Computed values

GAM run on tetragonal titanium tungsten chromium nitride TiW₂CrN₂ (space group P4mm), (1 1 0) facet, 4.2 Å thick (remark: doubtful: it includes the strain energy of another functional's geometry) finished: surface energy per unit area = 2.2 J/m2
DFT (LDA) run on SnGe2Si2 (space group C2/m) (remark: doubtful: it includes the strain energy of another functional's geometry) finished: E_f = 0.1 eV/atom
DFT-PBEsol run on tetragonal titanium molybdenum antimonide Ti₂MoSb (space group P4/mmm), (1 1 0) facet, 4.8 Å thick finished: DOS within ~0.2 eV of E_F = 1.129 states/eV per atom
DFT-PBEsol run on trigonal Hf₂ZrTaFe₈ intermetallic (space group P3m1) finished: C13 = 126.0 GPa, C33 = 342.3 GPa, C44 = 80.68 GPa, highest spin moment of any atom = 1.567 Bohr magnetons, Poisson's ratio (Hill) = 0.304
BEEF-vdW run on tetragonal Ca₂Rh₃PtSn₄ intermetallic (space group P4̄m2), neutral rhodium vacancy (5-fold site), 30-atom simulation cell finished: DOS within ~0.4 eV of E_F = 0.565 states/eV per atom
DFT-HSE06 run on trigonal titanium rhodium arsenide TiRhAs (space group P31m), neutral arsenic vacancy (next to 6 Rh and 3 Ti), vs. pure elements, 27 atoms/cell (remark: doubtful: it includes the strain energy of another functional's geometry) finished: ΔE_f = 2.6 eV
DFT-PBEsol run on hcp Al, substitutional arsenic, 1 of 36 replaced finished: DOS within ~0.4 eV of E_F = 0.424 states/eV per atom
DFT-HSE06 run on TlAlPo2 (space group I4/mcm), (100) surface, 8.6 Å film finished: mean nearest-neighbor separation = 2.924 Å, film thickness (nucleus to nucleus) = 7.427 Å, separation of the closest pair of atoms = 2.712 Å
TASK run on monoclinic Li₄SeO₅ (space group C2/c), (0 0 1) facet, 7.8 Å thick finished: computed minimum direct band gap = 4.676 eV
r2SCAN+SOC run on tetragonal yttrium iridium silicide YIrSi₃ (space group I4mm) (remark: doubtful: it includes the strain energy of another functional's geometry) finished: E_f = -0.8 eV/atom
DFT-r2SCAN run on monoclinic In₃Ga₃PAs₅ (space group Cm), silicon substituting for gallium (site 2 of 3), 1 of 9 replaced finished: unit cell dimension a = 15.35 Å, b = 4.148 Å, cell length c = 9.848 Å, mean distance between the dopant and its 4 nearest neighbours = 2.408 Å, relative change in volume per atom = 0.380 %
DFT (LDA) run on tetragonal magnesium copper phosphide MgCuP (space group P4/nmm) (remark: doubtful: it includes the strain energy of another functional's geometry) finished: E_f = -0.4 eV/atom
r2SCAN+rVV10 run on Tl2ReCl6 (space group Fm-3m), Zn substituting for Tl, 1 in 8 (remark: not the ground state; doubtful: the cell's symmetry or starting geometry may have kept it from a lower structure) finished: substitutional energy = 2.7 eV
MS1 run on monoclinic potassium sodium indium arsenide K₂NaInAs₂ (space group C2/c), neutral indium-on-potassium antisite defect, vs. pure elements, 24 atoms/cell (remark: doubtful: it includes the strain energy of another functional's geometry) finished: ΔE_f = 1.4 eV
DFT-r2SCAN run on hexagonal yttrium gallium antimonide Y₁₀Ga₃Sb₃ (space group P6̄2m), neutral gallium interstitial, vs. pure elements, 32 atoms/cell finished: ΔE_f = -0.1 eV
SCAN+rVV10 run on cubic HfCrFeAl intermetallic (space group F4̄3m), neutral hafnium vacancy, vs. pure elements, 32 atoms/cell (remark: doubtful: it includes the strain energy of another functional's geometry) finished: ΔE_f = 4.6 eV
DFT-r2SCAN run on trigonal PdAs₂O₆ (space group P3̄1m), (112̄0) facet, 4.9 Å thick finished: E_vac − E_CBM = 5.7 eV
DFT-PBEsol run on monoclinic scandium iron silicide Sc₂FeSi₂ (space group C2/m), (0 1 0) facet, 7.9 Å thick finished: net spin moment = 0.2 μ_B/atom
HSE12s run on hexagonal CoCuSn₂ intermetallic (space group P6̄m2), (112̄0) facet, 10.0 Å thick finished: DOS within ~0.2 eV of E_F = 0.269 states/eV per atom, spin polarization P close to the Fermi level = -11.25 %, highest spin moment of any atom = 2.007 Bohr magnetons
DFT (LDA) run on tetragonal YFe₂GeP (space group I4mm), (1 0 0) facet, 3.9 Å thick finished: E_vac − E_F = 4.4 eV
DFT-PBEsol run on tetragonal CuAl₄ intermetallic (space group I4/mmm), neutral aluminum-on-copper antisite defect, 25-atom simulation cell (remark: doubtful: the k-mesh, or the interpolation on it, may be too coarse) finished: DOS within ~0.4 eV of E_F = 0.337 states/eV per atom
DFT-r2SCAN run on Ru₂AuAl₃ intermetallic, film with its surfaces parallel to the (110) planes, film thickness ~11 Å, plane indexed on the ordered lattice, Ga replacing the outermost Al atoms finished: computed E_g = 0.0 eV
SG4 run on monoclinic Mg₂Hg₆SeSTe₆ (space group Pm) finished: E_f = -0.3 eV/atom
DFT-PBEsol run on orthorhombic Co₃NiCu₄ intermetallic (space group Fmm2) finished: E_f = 0.2 eV/atom
DFT-r2SCAN run on niobium chromium selenide NbCr₂Se₆, neutral selenium vacancy (next to 2 Cr and 1 Nb) in a sheet, 27-atom simulation cell finished: DOS within ~0.4 eV of E_F = 0.293 states/eV per atom, spin polarization P close to the Fermi level = 27.95 %, highest spin moment of any atom = 2.765 Bohr magnetons
r2SCAN+SOC run on trigonal Ni₃CuAl₆ intermetallic (space group P3m1), zinc substituting for copper, 1 of 4 replaced finished: DOS within ~0.4 eV of E_F = 0.208 states/eV per atom
AM05 run on monoclinic Mg₂Au₂Ag₃ intermetallic (space group C2/m), (1 0 0) facet, 8.8 Å thick finished: DOS within ~0.2 eV of E_F = 0.290 states/eV per atom
DFT-r2SCAN run on monoclinic Cd₃ZnTe₂Se₂ (space group C2) finished: K_0 = 49 GPa
SevenNet-0 (machine-learned potential) run on orthorhombic Pb₃TeO₄I₂ (space group Amm2) (remark: without LO-TO splitting) finished: ω_max(Γ) = 511 cm⁻¹
DD-r2SCANH run on tetragonal rubidium chromium fluoride Rb₂CrF₅ (space group P4/mmm), neutral fluorine vacancy (5-fold site), 32-atom simulation cell finished: computed largest spacing between adjacent energy levels near the Fermi level = 6.458 eV, computed energy of the lowest unoccupied state relative to the highest occupied state = 6.458 eV, total magnetic moment per cell = 1 Bohr magnetons, highest spin moment of any atom = 3.226 Bohr magnetons
DFT-PBEsol run on orthorhombic Cs₂NaLiTeSe (space group I2₁2₁2₁) finished: static relative permittivity = 11
MACE-MPA-0+D3(BJ) (machine-learned potential) run on tetragonal K₂HF (space group P4/mmm), barium substituting for potassium (next to 4 F and 2 H), 1 of 16 replaced finished: substitutional energy = 0.1 eV